Calculated properties

With DFT (PBEsol), we obtain for Rb3OsS4 (space group No. 139) a formation energy from the elements of -0.5 eV per atom.
Calculations on FeAu (space group No. 166) with PET-OMat-S (machine-learned potential) yield a formation energy from the elements of 0.2 eV per atom.